Calculated properties

Within HSE06, Si_ad on free-standing ML 2H-MoSe₂ (remark: the same atoms are lower as another defect; such sites, shapes and spins missed their lab check) is found to have a N_↑ − N_↓ (q = +2) of 0.0 μ_B, a nearest-neighbour Si–Se distance in charge state +2 of 2.43 Å, a Δz of Si above the outermost atomic plane (q = +2) of 1.37 Å, a QB(Si) at q = +2 of 1.05 e, a N_↑ − N_↓ (q = +1) of 1 μ_B and a nearest-neighbour Si–Se distance in charge state +1 of 2.41 Å.
Within RPBE ΔSCF on r2SCAN+rVV10 geometries, a surface Co atom (bonded to 7 Si, and to Hf of the adsorbate; 0.6 Å below the adsorbate-free surface's top heavy atom; one of 3 alike) beside intact adsorbed Hf(NEtMe)4 on clean CoSi₂(111) surface with Si–Co–Si trilayer termination (coverage 0.91 per nm²) (remark: its lab check passed, but had no case like this) is found to have a XPS chemical shift of Co 2p3/2 from the substrate component of -0.17 eV.
Within r2SCAN-D4//ωB97X-D3(BJ), MoO₂I₂ + N₂H₄ → MoO(NH₂NH)(OH)I₂ (addition, gas phase) (remark: not checked against measurements) is found to have a ΔH‡(298 K) relative to separated reactants on the singlet surface of 37.5 kJ/mol.
Within HSE06 on r2SCAN geometries, a Ga atom (bonded to 4 O; 3.63 Å from the defect) at an O vacancy holding one H (charge -1; as H on metal; the missing O was bonded to 2 In and 2 Zn; nearest metals In at 2.1 Å, Zn at 2.2 Å, Zn at 2.3 Å, In at 2.4 Å and In at 2.8 Å) in amorphous mixed oxide of indium, gallium and zinc in the atomic proportions 4:2:3 (remark: such values missed their lab check; a learned potential made the glass; it may ionize in a larger cell; metals trap two of the electrons, and in HSE06 such forms are almost never as stable as charge +1) is found to have a ⁷¹Ga quadrupolar coupling constant C_Q of 15.4 MHz.
A Si–N defect pair (Si_C–N_C) in cubic diamond (C) (in its lowest form at each charge) was studied in r²SCAN, where its ε(+1/0) − Ev equals 2.75 eV, its d(ET − EV)/dp, +1/0 level equals 11 meV/GPa and its d(EC − ET)/dp, +1/0 level equals -6 meV/GPa.
Within r2SCAN+rVV10 in VASP, MeOH adsorbed on Mo(110), with half a layer of O in threefold hollows (2×1) (coverage 0.89 per nm², intact) (remark: not checked against measurements) is found to have an adsorption energy, negative when adsorption is favourable of -1.02 eV.
Within PBEsol, the band of the N-H stretch of hydrogen-bonded NH2 bonded to Mo and Si (one mode per cell) at the reacting site after the step Mo(CO)6 → Mo(CO)5* + CO on (0001)-oriented β-Si₃N₄ with 6.0 NH₂ and 6.0 NH surface species per nm² (1.5 nm² cell) (remark: not checked against measurements; the product may have lower forms) is found to have an out-of-plane IR intensity per cell of 70 km/mol.
Within LAK on r2SCAN geometries, a Zn atom (bonded to 4 O; 3.94 Å from the defect) at interstitial H (charge -1; as a hydroxyl; nearest metals Zn at 2.4 Å, Ga at 2.5 Å, Ga at 2.7 Å, Zn at 2.9 Å and Zn at 2.9 Å) in InGaZnO₄ in the amorphous state (remark: such values missed their lab check; a learned potential made the glass; it may ionize in a larger cell; metals trap two of the electrons, and in HSE06 such forms are almost never as stable as charge +1) is found to have a ⁶⁷Zn quadrupolar coupling constant C_Q of 20.8 MHz.
Within DD-PBE0 on HSE06 geometries, a N self-interstitial in hexagonal GaN (charge 0, spin 1/2, about Cs symmetry) is found to have a total gallium spin population of 0.08 electrons and a total nitrogen spin population of 0.92 electrons.
Within r2SCAN+rVV10, Cu(111) slab, initially bare, with F surface coverage of 13.7 atoms per square nanometre (0.66 nm² cell) (remark: a rebuilt layer, which a real surface needn't reach; from a provisional projection) is found to have an ICOHP_avg before modification (unbroken backbonds to Cu neighbors, lifted surface Cu coordinated to 5 added F) of -0.91 eV and an ICOHP_avg of the unbroken back bonds to Cu following modification (raised surface Cu bearing 5 added F) of -0.08 eV.
gaseous ZrF4(thf) (name: tetrafluoro(tetrahydrofuran)zirconium) was studied in r2SCAN-D4//ωB97X-D3(BJ) (remark: not checked against measurements; the ion is at best metastable; a dipole-bound anion wouldn't show in this basis), where its EA_adiab equals -0.11 eV.
the aqueous cleavage of the Si-N bond of Si(NH2)3-NHSiH3 (a cluster model of silicon nitride) by F⁻ (3 further explicit waters, etchant at 1 mol/L, associative path) was studied in ωB97M-V/SMD//B3LYP-D4 (remark: this method missed its lab check), where its free energy of the product complex with respect to the isolated reactants at 25 °C equals 9.0 kJ/mol.